formula; space group; case; method; remark; result
wurtzite gallium nitride; P63mc; v_Ga, total magnetic moment 2 μB for q = -1 and 1 μB for q = -2; HISS; -; "ΔQ (-1/-2) 1.74 amu^½ Å; largest atom displacement on changing charge state, -1/-2 0.11 Å"
the gas-phase dissociative electron attachment e⁻ + InMe2(vinyl) → InMe2⁻ + C2H3; -; -; B2GP-PLYP-D3(BJ)//ωB97X-D3(BJ); not checked against measurements; thermochemical threshold E_th(0 K) 1.83 eV
bare Cu(111); -; ordered monolayer of C6H6O (R-OH → RO* + ½ H2, R = phenyl), 3.64 molecules per nm², 1 per cell; r2SCAN+rVV10 on rev-vdW-DF2 geometries; not checked against measurements; "energy change per molecule on reaction of the gas with the uncoated surface (negative if energy is released) -0.71 eV; work function Φ of the uncoated substrate 4.95 eV"
cubic iridium; Fm-3m; freestanding 0.68 nm thick membrane with (110) surface orientation, made, slab of 5 atomic layers, ordered H adlayer (9.5 atoms/nm²) on the top surface; r²SCAN; magnetic here, unlike the bulk, perhaps spuriously; "relaxed interlayer spacing d_1,2 (layers numbered from the top) 1.274 Å; relaxed interlayer spacing d_2,3 (layers numbered from the top) 1.390 Å; relaxed interlayer spacing d_3,4 (layers numbered from the top) 1.450 Å"